DFT results

DFT (PBEsol) gives a (110) slab of Ag8Sb (silver antimonide) [I4/mmm, tetragonal] (12.3 Å thick film) a work function of 4.4 eV.

r²SCAN+D4 gives a (10-10) slab of 3R-copper(I) gallium oxide (4.3 Å thick film) a work function of 5.5 eV.

DFT (PBEsol) predicts that the (010) surface of SrCaAuAl [Amm2] (4.4 Å film) has a work function of 2.4 eV.

r2SCAN meta-GGA gives a (11-20) slab of Ti-Co-Al compound TiCoAl2 [R-3m, rhombohedral] (5.5 Å thick film) a work function of 3.9 eV.

r²SCAN+D3(BJ)-ATM predicts that the (010) surface of BaSrGe2 [Pmc21] (18.8 Å film) has a work function of 2.5 eV.

r²SCAN+SOC predicts that the (110) surface of NbW3Mo2 [Imma] (8.1 Å film) has a work function of 4.0 eV.

r2SCAN meta-GGA predicts that a (11-20) slab of VW2CN2 [P-6m2, hexagonal] (5.7 Å thick film) has a work function of 4.6 eV.

vdW-DF-C09 gives a (101) slab of Ca-Pt-Au compound Ca4PtAu [P4/mmm, tetragonal] (8.1 Å thick film) a work function of 1.8 eV.

WC gives a (11-20) slab of Hf4GaSnN2 (hafnium gallium tin nitride) [P-6m2, hexagonal] (8.0 Å thick film) a work function of 3.1 eV.

HSEsol predicts that a (100) slab of Ti3MoN2 (titanium molybdenum nitride) [C2/m, monoclinic] (8.5 Å thick film) has a work function of 3.3 eV.

r2SCAN meta-GGA gives a (010) slab of Ti3Ir2NiIn2Al [Amm2, orthorhombic] (19.0 Å thick film) a work function of 4.4 eV.

HSE06 hybrid DFT gives a (110) film of Sr4ZnIn (about 8 Å thick, with Ga for the outermost In) a work function of 2.8 eV.